First-principles data

Q: What does r2SCAN meta-GGA give for Rb2AgZrOF5 [I4mm]?
A: The electron effective mass is 0.57 electron masses.

Q: What does r2SCAN meta-GGA give for Cs2NaTaTe4 [I-42m]?
A: The electron effective mass is 0.73 electron masses.

Q: What does vdW-DF3-opt1 give for YScIn2N4 [P4mm]?
A: The electron effective mass is 0.30 electron masses.

Q: What does r2SCAN meta-GGA give for Tl2ZnF4 [I4/mmm]?
A: The electron effective mass is 0.46 electron masses.

Q: What does DFT (PBEsol) give for Pt2Ge2TeS [P21] (remark: doubtful: the gap is so narrow that the bands may be inverted)?
A: The electron effective mass is 0.33 electron masses.

Task: estimate the r2SCAN+rVV10 result for HfZrPtS6 [Cm] (remark: doubtful).
Answer: electron effective mass 1.63 electron masses

Q: What does DFT (PBEsol) give for KLiCdS2 [P3m1]?
A: The electron effective mass is 0.21 electron masses.

Q: What does DFT (PBEsol) give for CeSn3O8 [Pm-3m]?
A: The electron effective mass is 0.17 electron masses.

Q: What does r2SCAN meta-GGA give for ordered MgSn0.5Si0.5N2 [I-4]?
A: The electron effective mass is 0.27 electron masses.

Task: estimate the DFT (PBEsol) result for B3NP2 [Imm2].
Answer: electron effective mass 0.38 electron masses

Task: estimate the TASK result for CsTlPb2Cl6 [R3].
Answer: electron effective mass 1.69 electron masses

Task: estimate the r2SCAN meta-GGA result for ordered Mg0.2Cd0.4Zn0.4O [R3m].
Answer: electron effective mass 0.17 electron masses

Task: estimate the TASK result for Sc6InYN8 [R3m].
Answer: electron effective mass 0.39 electron masses

Task: estimate the r2SCAN+rVV10 result for ordered Mg0.4Cd0.6Se0.2Te0.8 [R3m].
Answer: electron effective mass 0.14 electron masses

Q: What does r2SCAN meta-GGA give for LiBaP [P4/nmm] (remark: doubtful)?
A: The electron effective mass is 0.21 electron masses.

Q: What does r2SCAN meta-GGA give for CaLaZnSbO6 [Cm]?
A: The electron effective mass is 0.44 electron masses.